Formula  Symmetry  System  Theory  Remark  Result
triclinic Mg₂Fe₃GeSi₂N₈  P1, No. 1  -  r2SCAN+DMFT at 600 K with a fixed double counting  sensitive to the assumed scattering  paramagnetic PF (DMFT, 600 K) 0.0 μW/(cm K²)
hexagonal KMn₃  P6₃/mmc, No. 194  double counting: fixed, bands: r2scan, kelvin: 600  r2SCAN+DMFT at 600 K with a fixed double counting  -  paramagnetic PF (DMFT, 600 K) 0.0 μW/(cm K²)
orthorhombic MnIrO₄  Cmmm, No. 65  u: 3.0, double counting: following, bands: r2scan, kelvin: 600  r2SCAN+DMFT at 600 K with U = 3 eV  with mostly assumed scattering  paramagnetic PF (DMFT, 600 K) 0.0 μW/(cm K²); electronic contribution to the thermal conductivity of the paramagnetic phase at 600 K (DMFT) 6.3 W/m-K
tetragonal CoPt₈  I4/mmm, No. 139  double counting: fixed, bands: r2scan, kelvin: 600  r2SCAN+DMFT at 600 K with a fixed double counting  with mostly assumed scattering  paramagnetic PF (DMFT, 600 K) 0.0 μW/(cm K²); electronic contribution to the thermal conductivity of the paramagnetic phase at 600 K (DMFT) 73.9 W/m-K
rhombohedral Sr₂NiRh₃O₈  R-3m, No. 166  double counting: following, bands: r2scan, kelvin: 600  r2SCAN+DMFT at 600 K  with mostly assumed scattering  paramagnetic PF (DMFT, 600 K) 2.4 μW/(cm K²); electronic contribution to the thermal conductivity of the paramagnetic phase at 600 K (DMFT) 0.8 W/m-K
tetragonal Mn₃SbN  P-4m2, No. 115  j: 1.2, double counting: fixed, bands: r2scan, kelvin: 600  r2SCAN+DMFT at 600 K with J = 1.2 eV and a fixed double counting  sensitive to the assumed scattering  paramagnetic PF (DMFT, 600 K) 0.0 μW/(cm K²)
CaMgMnTi3O8  R3m  double counting: following, bands: pbesol, kelvin: 600  PBEsol+DMFT at 600 K  with mostly assumed scattering  paramagnetic PF (DMFT, 600 K) 12.5 μW/(cm K²); electronic contribution to the thermal conductivity of the paramagnetic phase at 600 K (DMFT) 3.0 W/m-K
cubic Ta₆Co₁₆Si₇  Fm-3m, No. 225  double counting: fixed, bands: r2scan, kelvin: 600  r2SCAN+DMFT at 600 K with a fixed double counting  with mostly assumed scattering  paramagnetic PF (DMFT, 600 K) 0.1 μW/(cm K²); electronic contribution to the thermal conductivity of the paramagnetic phase at 600 K (DMFT) 8.0 W/m-K
rhombohedral Zr₆MnCo₁₂ZnAl₆  R-3, No. 148  double counting: fixed, bands: r2scan, kelvin: 600  r2SCAN+DMFT at 600 K with a fixed double counting  with mostly assumed scattering  paramagnetic PF (DMFT, 600 K) 0.5 μW/(cm K²); electronic contribution to the thermal conductivity of the paramagnetic phase at 600 K (DMFT) 5.2 W/m-K